Calculated properties

Formula	Case	Method	Remark	Result
gaseous AlHCl	name: chlorohydridoaluminium	CCSD(T)//ωB97X-D3(BJ)	not checked against measurements	vertical ionization energy 8.27 eV; EA (vertical) 1.22 eV; electron affinity (adiabatic) 1.62 eV; vertical photodetachment energy of the anion 1.99 eV
gaseous CuCl(PF3)	name: chloro(trifluorophosphine)copper	B2GP-PLYP-D3(BJ)//ωB97X-D3(BJ)	not checked against measurements	vertical ionization energy 10.18 eV; EA (vertical) 0.15 eV; electron affinity (adiabatic) 0.89 eV; vertical photodetachment energy of the anion 3.72 eV
gaseous MoF4Cl	name: chlorotetrafluoromolybdenum	CCSD(T)//ωB97X-D3(BJ)	not checked against measurements; a large triples correction	vertical ionization energy 10.02 eV
gaseous borazine	-	PBE0-D3(BJ)//ωB97X-D3(BJ)	-	vertical ionization energy 10.15 eV; adiabatic ionization energy (AIE) 9.83 eV
gaseous GaH2(OMe)	name: dihydrido(methoxo)gallium	PBE0-D3(BJ)//ωB97X-D3(BJ)	not checked against measurements	vertical ionization energy 10.09 eV; adiabatic ionization energy (AIE) 9.22 eV; electron affinity (adiabatic) 0.30 eV; vertical photodetachment energy of the anion 1.13 eV
gaseous TaCl3(NEtMe)	name: trichloro(ethylmethylamido)tantalum	B2GP-PLYP-D3(BJ)//ωB97X-D3(BJ)	not checked against measurements	vertical ionization energy 6.69 eV; adiabatic ionization energy (AIE) 6.21 eV; EA (vertical) 0.46 eV
gaseous AlMe2(NEtMe)	name: (ethylmethylamido)dimethylaluminium	B2GP-PLYP-D3(BJ)//ωB97X-D3(BJ)	-	vertical ionization energy 8.07 eV
gaseous CH2OMe	name: methoxymethyl radical	PBE0-D3(BJ)//ωB97X-D3(BJ)	not checked against measurements	vertical ionization energy 7.77 eV; AEA (anion rearranges) 1.71 eV; vertical detachment energy (VDE) of the structurally rearranged anion 1.62 eV
gaseous WHCl3	name: trichlorohydridotungsten	CCSD(T)//ωB97X-D3(BJ)	not checked against measurements	vertical ionization energy 8.40 eV; adiabatic ionization energy (AIE) 8.23 eV; EA (vertical) 1.37 eV; electron affinity (adiabatic) 1.90 eV; vertical photodetachment energy of the anion 2.55 eV
gaseous CdO	name: cadmium monoxide	r2SCAN-D4//ωB97X-D3(BJ)	not checked against measurements; the neutral has a lower form	vertical ionization energy 8.63 eV; adiabatic ionization energy (AIE) 8.60 eV; electron affinity (adiabatic) 2.16 eV
gaseous Ir(dmae)2	name: bis(2-dimethylaminoethoxo)iridium	PBE0-D3(BJ)//ωB97X-D3(BJ)	not checked against measurements	vertical ionization energy 5.90 eV; adiabatic ionization energy (AIE) 5.64 eV
gaseous BrCl	name: bromine monochloride	CCSD(T)//ωB97X-D3(BJ)	not checked against measurements	vertical ionization energy 10.90 eV; adiabatic ionization energy (AIE) 10.86 eV; EA (vertical) 1.02 eV; electron affinity (adiabatic) 2.46 eV; vertical photodetachment energy of the anion 3.69 eV
gaseous AgI	name: silver monoiodide	ωB97M-V//ωB97X-D3(BJ)	includes a large, rough spin-orbit shift	vertical ionization energy 8.57 eV
gaseous Hf(NH2)4	name: tetraamidohafnium	CCSD(T)//ωB97X-D3(BJ)	not checked against measurements	vertical ionization energy 9.06 eV; adiabatic ionization energy (AIE) 8.33 eV
gaseous Me2SO2	name: dimethyl sulfone	PBE0-D3(BJ)//ωB97X-D3(BJ)	-	vertical ionization energy 10.67 eV; adiabatic ionization energy (AIE) 10.37 eV
gaseous MoSCl	name: chlorosulfidomolybdenum	r2SCAN-D4//ωB97X-D3(BJ)	not checked against measurements	vertical ionization energy 8.60 eV; adiabatic ionization energy (AIE) 8.25 eV; EA (vertical) 1.71 eV; electron affinity (adiabatic) 1.96 eV; vertical photodetachment energy of the anion 2.09 eV